- Ru2CoNi (space group R-3m): DFT (r2SCAN) (remark: doubtful) mean atomic volume 12.3 A^3/atom
- Na₂LaRuO₆ (space group I4/mmm): N12 mean atomic volume 14.7 A^3/atom
- ordered Ba₀.₅Sr₀.₅LaNiO₄ (space group Amm2): DFT (r2SCAN) mean atomic volume 13.3 A^3/atom
- Sr2Pd5AuGa2 (space group P4mm): DFT (PBEsol) mean atomic volume 19.5 A^3/atom